First-principles data

## SnHgSeTe (Pmm2), +4.5% uniaxial strain along [010]
r²SCAN results
remark: doubtful
strain energy Es: 13.43 meV per atom

## B2NP (R3m, rhombohedral), +2.4% [0001] uniaxial strain, lateral dimensions fixed
GFN1-xTB (tight binding) results
strain energy Es: 8.915 meV per atom
uniaxial stress (+ tensile, − compressive): 12.96 GPa

## L12 Ni3Fe (Pm-3m), +1% uniaxial strain along [001], other dimensions held
EAM (force field) results
strain energy Es: 1.278 meV per atom
uniaxial stress (+ tensile, − compressive): 3.865 GPa

## PtPdCo2Si4 (Pm), -3% uniaxial strain along [010]
MACE-MPA-0 (machine-learned potential) results
strain energy Es: 3.305 meV per atom
uniaxial stress (+ tensile, − compressive): -2.626 GPa

## tsumoite (bismuth monotelluride), shear strain of +1.5% between the [0001] and [1-100] directions
PBE+D3(BJ) results
strain energy Es: 0.948 meV per atom
shear stress τ: 0.608 GPa

## tetragonal molybdenum(IV) oxide, +3.6% [001] uniaxial strain, lateral dimensions fixed
CHGNet 0.3.0 (machine-learned potential) results
strain energy Es: 11.26 meV per atom
uniaxial stress (+ tensile, − compressive): 7.841 GPa

## cuprostibite (dicopper antimonide), -1.5% [110] uniaxial strain, lateral dimensions fixed
PET-OMAD-S (machine-learned potential) results
strain energy Es: 1.551 meV per atom
uniaxial stress (+ tensile, − compressive): -2.164 GPa

## bismuth antimonate (Cmmm, orthorhombic), uniaxially strained by +2.4% along [010]
GGA-PBE results
strain energy Es: 4.709 meV per atom
uniaxial stress (+ tensile, − compressive): 4.353 GPa

## Cd2SSe (P3m1, trigonal), uniaxially strained by +2% along [0001]
GGA-PBE results
strain energy Es: 1.862 meV per atom
uniaxial stress (+ tensile, − compressive): 1.226 GPa

## HfNb2TiO8 (hafnium niobium titanium oxide) (Pm, monoclinic), uniaxially strained by -1.2% along [100]
SevenNet-0 (machine-learned potential) results
strain energy Es: 0.525 meV per atom
uniaxial stress (+ tensile, − compressive): -1.123 GPa

## Zr4ZnGeC2 (P-6m2, hexagonal), uniaxially strained by +1.2% along [11-20]
SevenNet-0 (machine-learned potential) results
strain energy Es: 0.872 meV per atom
uniaxial stress (+ tensile, − compressive): 1.372 GPa

## HfTi6N7 (hafnium titanium nitride) (I4/mmm, tetragonal), under biaxial strain of +2% in the (001) plane
PET-OMat-S (machine-learned potential) results
strain energy Es: 13.80 meV per atom
average in-plane stress (σxx + σyy)/2 (tensile > 0): 10.55 GPa

## B3N2P (Imm2, orthorhombic), uniaxially strained by -1.6% along [100]
r²SCAN results
strain energy Es: 3.785 meV per atom
uniaxial stress (+ tensile, − compressive): -9.511 GPa

## yuanjiangite (AuSn), uniaxially strained by -2% along [11-20]
LAK results
remark: doubtful
strain energy Es: 0.836 meV per atom

## RbC8 (Fddd), -0.75% uniaxial strain along [010]
GGA-PBE results
strain energy Es: 1.328 meV per atom
uniaxial stress (+ tensile, − compressive): -4.192 GPa

## willemite-II trisilicon tetranitride, shear strain of +1.12% between the [001] and [110] directions
GGA-PBE results
strain energy Es: 0.804 meV per atom
shear stress τ: 2.353 GPa